1. ZrCp(NMe2)3 adsorbed on bare TiN(111), ending in Ti, coverage 0.68 per nm², intact: r2SCAN+rVV10 (remark: this method missed its lab check; the slab's magnetism is unchecked; the slab's magnetism is probably much exaggerated; at best metastable, as a reacted form is lower in r2SCAN+rVV10) energy of adsorption, negative when adsorption is favorable -3.45 eV
2. a Ga dangling bond (backed by three N) near the interface of HfO2 on GaN(0001), 0.7 Å into the GaN from interface 1, the Ga face, (0001), of GaN against HfO2, total charge 0, reaction: Ga-H → bare Ga + H on a nearby anion: r2SCAN (remark: one path at one site in one model; not checked against measurements) forward energy barrier 2.10 eV
3. monoclinic HfO2 (space group P21/c), Ca on Hf's site next to interstitial F, net spin 1 μB at charge -2 and 0 μB at charge -3, in a metastable form at charge -3: HSE06 + one-dimensional multiphonon theory (remark: one charge is never the lowest (negative U); other routes probably dominate; such values missed their lab check badly, and real capture can be far faster) direct nonradiative multiphonon electron capture cross section at room temperature, initial charge state -2 2.8e-24 cm², direct nonradiative multiphonon electron capture cross section at T = 450 K, initial charge state -2 5.6e-23 cm², direct multiphonon electron capture coefficient at room temperature for the defect in charge state -2 2.6e-17 cm³/s, thermal activation energy of σ_n near 300 K, electron capture at q = -2 0.20 eV
4. In-Zn-O in the amorphous phase (In:Zn at. ratio 2:1), In atom (bonded to 5 O; 2.45 Å from the defect) at an O vacancy (charge 0; the missing O was bonded to 3 In and 1 Zn; nearest metals Zn at 1.8 Å, In at 1.8 Å, In at 2.5 Å, In at 2.7 Å and Zn at 3.8 Å): r2SCAN (remark: such values missed their lab check, which had only other elements; a learned potential made the glass; the sign means little, as η is near 1) ¹¹⁵In nuclear quadrupole coupling constant (C_Q) -280 MHz, quadrupole asymmetry parameter η 0.95
5. cleavage of the Si–C bond in Si(CH3)(OH)2-CH3, a molecular model of low-k organosilicate glass, by aqueous HF, dissociative route in 1 M etchant with 3 extra explicit solvent waters: ωB97M-V/C-PCM//B3LYP-D4 (remark: this method missed its lab check; no saddle was found, so a constrained structure stands in for it) ΔG(isolated reactants → TS2) at 25 °C (Si-F formation and 2 H transfers in TS2) 117.4 kJ mol⁻¹
6. nickel disilicide (space group Fm-3m), tin diffusing by the vacancy mechanism, replacing silicon, with a silicon-site vacancy as its partner: RPBE on r2SCAN geometries (remark: the same calculation in r2SCAN missed its lab check; an upper bound) activation energy of diffusion at a fixed vacancy concentration 0.85 eV
7. tetragonal (P42/nmc) HfO2 co-doped with 12.5 at.% Sc and 6.25 at.% Mo (cation basis), zero stress, one Hf26Sc4Mo2O64 special quasirandom structure (SQS): r2SCAN (remark: not checked against measurements; the tetragonal cell is distorted, and is tetragonal only on average) computed VBM–CBM gap (counting any defect levels) 2.58 eV
8. Ta segregated at the Σ9 (114)[1-10] symmetric tilt grain boundary in fcc Ir, solute on the Ir site 0.8 Å away from the interface plane, boundary area of 1.25 nm² per solute atom: r2SCAN (remark: this method missed its lab check) E_seg relative to a substitutional site in bulk Ir (negative if bound) -0.34 eV
9. Si(100)-(2×1) with one OH and one H coadsorbed on each dimer in a non-alternating arrangement along the row, surface Si atom (bonded to O and 2 Si, and to I of the adsorbate; 0.8 Å below the adsorbate-free surface's top heavy atom) beside reacted HI (split into I (on Si) and H (on Si)), areal coverage of 0.85 per square nanometer: r2SCAN ΔSCF on r2SCAN+rVV10 geometries (remark: its lab check passed, but had no case like this; the surface is metastable, as it has a lower form; other products may be lower) Si 2p3/2 core-level binding energy (CLBE, from the surface's pre-adsorption vacuum level, aligned to one measured peak) 105.28 eV, Si 2p3/2 relative binding energy (substrate line set to zero) 1.71 eV, initial-state part of BE(Si 2p3/2) − BE(substrate Si 2p3/2) 1.27 eV, relaxation contribution to the Si 2p3/2 chemical shift with respect to the substrate peak 0.44 eV
10. Mo(110)/wz-Al0.67Sc0.33N(0001)/Mo(110) heterostructure under short-circuit conditions, 8 cation planes thick, ordered alloy with zigzag chains of the rarer cation, bcc Mo strained to fit the film, abrupt single-domain model, with Ta in place of the metal of the electrode's first plane at its top interface, polarized away from the top interface, at the interface that the polarization points away from: r2SCAN+rVV10 (remark: not checked against measurements) surface density of contacts between the film's N and the electrode's Ta 19.3 per nm², d_min(N_film–Ta_electrode) 2.07 Å, average contact length d_avg from nitrogen in the film to tantalum in the electrode 2.35 Å, surface density of contacts between the film's Al and the electrode's Ta 19.3 per nm², d_min(Al_film–Ta_electrode) 2.73 Å, average contact length d_avg from aluminum in the film to tantalum in the electrode 3.07 Å
11. Ni2Al3 (space group P-3m1), unsupported nanowire of diameter 1.08 nm with its axis along [2-1-10], made, 27 atoms/cell, cell formula Al16Ni11, 300 K, I ∥ wire axis, site-projected within atomic spheres: r2SCAN relative contribution of under-coordinated atoms to the ballistic conductance 78.0 %
12. a-InGaZnO4 (6.9 OH/nm²), gain peak (mostly the O-H stretch of hydrogen-bonded OH bonded to Ga and In; the higher in wavenumber of 2 such) in the infrared difference spectrum (after less before, reacting groups only, field normal to the surface, 20 cm-1 line width) of the step O-H* + O-WF5* → (O)2WF4* + HF (earlier: WF6 binds at O-H and loses F as HF), lateral cell size 1.2 nm²: r2SCAN+rVV10 (remark: such values missed their lab check in r2SCAN+rVV10; one small patch, and a learned potential made the glass; the product may have lower forms) harmonic frequency 3576 cm^-1
13. reaction Ru(EtCp)(dmpd)* → Ru(dmpd)* + (EtCp)* on Ru(10-15) precovered with 5.9 NH per nm², 1.69 nm² cell, dmpd: 2,4-dimethylpentadienyl: r2SCAN+rVV10//rev-vdW-DF2 (remark: the same calculation in rev-vdW-DF2 missed its lab check on clean surfaces' barriers; the barrier may be far too high, as the path may not begin at the reactant's lowest pose; the saddle has no imaginary mode on a rigid slab; the layer rearranges into a higher form than its reference, and a lower one may exist; the search may have missed a lower arrangement of the layer) transition-state energy relative to the gas-phase reactant -1.97 eV
14. oxidation of the Si–Ge bond in the SiGe cluster model Si(OH)3-Ge(GeH3)3 by H2O2 in aqueous solution, microsolvated by 3 additional H2O, etchant at 1 M, multistep oxidative route, not the lowest identified: ωB97M-V/C-PCM//B3LYP-D4 (remark: this method missed its lab check; probably too high, as this functional overestimates saddles with a long O-O bond; ωB97M-V's barriers for Ge and SiGe are far above those from measured etch rates) Gibbs free energy barrier at 25 °C (largest rise from the reactants or any preceding minimum) 106.7 kJ mol⁻¹
15. gaseous Ru(OH)Cl3: ωB97X-D3(BJ) dipole moment 1.57 D
16. titanium carbide (space group Fm-3m), lithium diffusing by the vacancy mechanism, replacing titanium, with a titanium-site vacancy as its partner: optB86b-vdW on r2SCAN geometries (remark: not checked against measurements) impurity–vacancy binding energy (positive if attractive) 1.89 eV
17. Si-H bond cleavage in Si(SiH3)3-H (Si cluster model) by aqueous HF, 4 added explicit waters, c(etchant) = 1 mol/L, along the associative path: ωB97M-V/SMD//B3LYP-D4 (remark: this method missed its lab check) ΔG of the reactant complex vs. separated reactants (25 °C) 29.5 kJ mol⁻¹, Gibbs energy of the addition intermediate at 25 °C measured from the isolated reactants 81.4 kJ mol⁻¹, Gibbs energy change from the separated reactants to transition state 2 (Si–H bond scission accompanied by hydrogen transfer) at 25 °C 92.5 kJ mol⁻¹, Gibbs free energy of the product complex relative to the separated reactants at 25 °C -22.0 kJ mol⁻¹
18. ZrF2* + H* → ZrF* + HF* step on Al-terminated ZrAl3(110) with the D0₂₃ structure: rev-vdW-DF2 (remark: this method puts whole depositions too far uphill) energy of reaction with all species adsorbed separately 2.03 eV
19. scission of the Si-N bond of Si(OH)3-NHSiH3 (a Si3N4 model cluster) by OH⁻ in aqueous solution, 2 added explicit waters, c(etchant) = 1 mol/L, along the associative path: ωB97M-V/SMD//B3LYP-D4 (remark: this method missed its lab check) reactant complex (RC) electronic energy relative to infinitely separated reactants -82.2 kJ mol⁻¹, relative electronic energy of TS1 (Si–O bond forming, separated reactants = 0) -32.6 kJ mol⁻¹, electronic energy of intermediate 1 (adduct) referenced to the infinitely separated reactants -76.5 kJ mol⁻¹, electronic energy of the hydrogen-transfer transition state (TS2) referenced to the infinitely separated reactants -30.8 kJ mol⁻¹, electronic energy of the second reaction intermediate (adduct) measured from the reactants at infinite separation -46.7 kJ mol⁻¹, ΔE‡_elec (separated reactants → TS3, Si–N bond rupture with H transfer) -35.4 kJ mol⁻¹
20. the reaction HI* → H* + I* on Al/Sc-terminated Al3Sc(111) precovered with 6.0 I per nm², 1.16 nm² cell: r2SCAN+rVV10//rev-vdW-DF2 (remark: the same calculation in rev-vdW-DF2 missed its lab check on clean surfaces' barriers) activation barrier relative to the adsorbed reactant 0.15 eV, E_a of the reverse step, with the products adsorbed apart as the reference 1.53 eV, transition-state energy relative to the gas-phase reactant -0.11 eV
21. reaction Ni(tmeda)Cl2* → NiCl2* + tmeda* on Ni/Si-terminated NiSi(111) precovered with 2.6 Si per nm², 1.54 nm² cell, tmeda: tetramethylethylenediamine: harmonic transition-state theory on optB88-vdW//rev-vdW-DF2 (remark: the same calculation in rev-vdW-DF2 missed its lab check on clean surfaces' barriers; an adsorbed state may be short-lived; the saddle has no imaginary mode on a rigid slab; the surface itself rearranges; DFT didn't follow the whole path; may be too fast, as any rise to the separated fragments isn't counted; further bonds break past the saddle) log10 of the forward rate constant in s⁻¹ at 200 °C 6.5, log10 of the forward rate constant in s⁻¹ at 300 °C 7.6, log10 of the forward rate constant in s⁻¹ at 400 °C 8.4
22. α-cristobalite SiO2(101) with 4.9 F per nm², then modified (O replaced by 2 F: 0.6 per nm²), recoil ejection of SiF2 from the surface, T = 0 K, supercell area 1.63 nm², outward normal recoil of the whole SiF2 species, with its Si atom 1.00 Å deeper than the topmost atom and 2 Si–O bonds to the surface: r2SCAN molecular dynamics (remark: not checked against measurements) outward translational energy of desorbed SiF2O (estimated, 17.87 eV recoil) 0.41 eV, outward translational energy of desorbed SiF2O (estimated, 18.85 eV recoil) 1.33 eV
23. tetragonal strontium titanate, mercury atom occupying a titanium lattice site, total magnetic moment 1 μB for q = -1 and 0 μB for q = -2: HISS (remark: one charge is never the lowest (negative U); the carrier changes its orbital on the way; depends on the cell's size; may include a distortion of the host itself; from an extrapolated curve; such barriers missed their lab check, and real ones can be far lower) E_b,p (classical, CC diagram, q = -2 before capture) 0.01 eV
24. NiF2(110), reaction Ni* + F* + HCOOH(g) → Ni(HCOO)* + HF(g) at a top Ni atom (originally bonded to 5 F), 1.20 nm² cell: r2SCAN+rVV10 (remark: not checked against measurements) ΔE_rxn for the ligand-uptake step -0.79 eV